Simulation summary

PBEsol at r²SCAN's lattice predicts that Hf_Y-Si_Y in cubic Y2O3 (charge 0, C1 symmetry) has a mean separation of the defect's silicon atom from 3 neighbouring oxygen atoms of 1.718 Å.